Calculated properties

The etch step (*O)Si(OH)3 + H2O(g) → *OH + Si(OH)4(g) (H2O breaking the last Si-O back bond, with a neighbouring group of the surface as the proton's relay; once the site has reacted with 2 H2O) on OH-terminated amorphous SiO2 (4.1 OH nm⁻²) (initial d(Si-O) = 1.61, 1.61, 1.63, 1.65 Å at the reacting Si, 1.63 Å bond broken, cell area 1.45 nm²) was studied in RPBE//r2SCAN+rVV10 (remark: not checked against measurements; one patch of a glass that a learned potential made; one site of one small amorphous model; the surface is metastable, as it has a lower form), where its adsorption energy before reaction (negative if bound) equals -0.13 eV, its reaction energy (from the separated reactants to the separated products) equals 0.07 eV, its reaction energy (from the separated reactants to the separated products, at the best site found) equals -0.08 eV, its reaction energy (from the separated reactants to the adsorbed products, before desorption) equals -0.04 eV and its desorption energy of the gaseous product equals 0.11 eV.

Within ωB97M-V//ωB97X-D3(BJ), the gas-phase dissociative electron attachment e⁻ + SiHMe(OEt)2 → SiHMe(OEt)⁻ + OEt (remark: not checked against measurements; a structure keeps a stray imaginary mode) is found to have a thermochemical threshold energy at 0 K of 3.96 eV.

Sc at the Σ11 (113)[1-10] symmetric tilt grain boundary in fcc Rh (substituting for Rh, 2.78 solute atoms per nm²) was studied in r²SCAN, where its shortest Sc-Rh distance equals 2.69 Å, its Bader charge of the Sc solute equals 1.60 e and its expansion normal to the boundary, relative to the clean one equals 0.08 Å.

the product complex of the gas-phase protolysis GaF3 + HI → GaF2I + HF (singlet) was studied in ωB97M-V//ωB97X-D3(BJ) (remark: not checked against measurements), where its enthalpy at 298 K relative to the separated reactants equals -96.4 kJ/mol.

Within CCSD(T) with measured sublimation enthalpies and rev-vdW-DF2's formation energy of the solid, the reaction Ir(CH2CHCH2)(CO)3(g) + Al(C2H5)3(g) → IrAl(s) + 5/6 CH3CHCH2(g) + 13/4 C2H4(g) + 3 CO(g) + H2(g) is found to have a reaction enthalpy at 298 K of 1.29 eV.

A surface Mo atom (bonded to O and 10 Mo, and to 2 C of the adsorbate; 0.9 Å below the adsorbate-free surface's top heavy atom) beside intact adsorbed CoCp(CO)2 on p(2×1)-O/Mo(110) (0.5 ML, threefold hollow) (adsorbed at an areal density of 0.89/nm²) was studied in r2SCAN+rVV10, where its bond length Mo-O equals 2.12 Å, its shortest bond length Mo-Mo equals 2.63 Å, its longest bond length Mo-Mo equals 3.36 Å, its shortest bond length Mo-C (to the adsorbate) equals 2.17 Å and its longest bond length Mo-C (to the adsorbate) equals 2.23 Å.

Within HSE06 ΔSCF on r2SCAN geometries, an O atom (of a hydroxyl; neighbours Zn at 2.06 Å (which has 3 O), In at 2.27 Å (6 O), In at 2.34 Å (6 O); H at 0.968 Å; 0.97 Å from the defect) at interstitial H (charge -1; as a hydroxyl; nearest metals Zn at 2.3 Å, In at 2.6 Å, Ga at 2.7 Å, In at 2.8 Å and Ga at 2.8 Å) in amorphous In-Ga-Zn oxide (In:Ga:Zn = 1:1:4) (remark: a learned potential made the glass; it may ionize in a larger cell; metals trap two of the electrons, and in HSE06 such forms are almost never as stable as charge +1; without the cell's charged background, about 0.2 eV higher per unit of positive charge) is found to have a core-level O 1s binding-energy shift (relative to its element's mean in the defect-free film) of 1.46 eV.

Within HSE06 + Boltzmann transport with a constant relaxation time, D011 Al3Ni (r2SCAN-optimized geometry with lattice parameters c < a < b) (remark: the same calculation in r2SCAN missed its lab check on Hall coefficients for a constant mean free path; a component's sign depends on the scattering that is assumed) is found to have an ordinary weak-field Hall coefficient at 295 K (negative if electron-like) (field along a) of 3.97 ×10⁻¹⁰ m³/C, an ordinary weak-field Hall coefficient at 295 K (negative if electron-like) (field along b) of -2.72 ×10⁻¹⁰ m³/C, an ordinary weak-field Hall coefficient at 295 K (negative if electron-like) (field along c) of 0.514 ×10⁻¹⁰ m³/C and an ordinary weak-field Hall coefficient at 295 K (negative if electron-like) (averaged over directions) of 0.585 ×10⁻¹⁰ m³/C.

Within PW6B95-D3(BJ)//ωB97X-D3(BJ), the gas-phase protolysis Mo(CH2CHCH2)Cp(CO)2 + HI → MoCpI(CO)2 + CH3CHCH2 (remark: the same calculation in ωB97M-V missed its lab check on activation energies; DFT didn't confirm the whole path; part of the path wasn't followed, so the barrier may be higher) is found to have a transition-state enthalpy at 298 K (relative to the separated reactants, singlet path) of 50.3 kJ/mol.

An O atom (bonded to 1 In, 1 Ga and 1 Zn; to 1 In, 1 Ga and 2 Zn without the defect; 2.69 Å from the defect) at an O vacancy (charge +2; the missing O was bonded to 1 In, 1 Ga and 1 Zn; nearest metals Zn at 2.3 Å, Zn at 2.8 Å, Ga at 3.0 Å, Ga at 3.0 Å and In at 3.2 Å) in InGaZnO4 quenched into the amorphous state at 3 K ps⁻¹ was studied in r²SCAN (remark: not checked against measurements; a learned potential made the glass; without the cell's charged background, about 0.2 eV higher per unit of positive charge; with the core hole its sign may differ), where its initial-state O 1s binding-energy shift (relative to its element's mean in the defect-free film) equals 0.86 eV and its initial-state O 1s binding-energy shift (relative to the same atom without the defect) equals 0.56 eV.

Within PBE0-D3(BJ)/SMD//B3LYP-D4 with 12 explicit outer waters, the aqueous half-reaction [CeF2(H2O)6]²⁺ + e⁻ ⇌ [CeF2(H2O)6]⁺ (remark: the method's mean absolute error on like measurements is 0.19 V) is found to have a standard reduction potential vs SHE of 1.82 V.

The reaction Hf(NMe2)4 → Hf(NMe2)3* + NMe2* (Hf(NMe2)4 = tetrakis(dimethylamido)hafnium) at a full inhibitor layer of HCOOH (bound by HCOOH → CHO2* + ½ H2; 7.6 per nm²) on bare Ru(0001) slab (A = 1.57 nm² per cell) was studied in optB88-vdW//r2SCAN+rVV10 (remark: not checked against measurements; from a constrained structure, not a true saddle; the inhibitors move aside, over an unknown barrier), where its transition-state energy (relative to the separated reactants) equals 3.99 eV, its activation barrier (from the adsorbed state) equals 5.11 eV and its shift of the transition-state energy by the inhibitor (inhibited less uninhibited surface, each at its best site) equals 6.56 eV.